DFT results

Task: estimate the DFT-HSE06 result for a complex of a substitutional S atom and a substitutional Se atom (S_{Si}–Se_{Si}) in Si (charge +1, spin 1/2, about C3v symmetry, nucleus: Se with 3 Si at 2.41 Å, part of the defect, 4.19 Å from the atom with the most spin) (remark: probably depends on the cell's size; sensitive to the k-mesh; the isotropic part lacks core polarization; in a test radical the isotropic part was over 25% off the all-electron value).
Answer: isotropic part of the ⁷⁷Se hyperfine interaction 526 MHz and uniaxial hyperfine parameter (A∥ − A_iso)/2 of selenium-77 6.04 MHz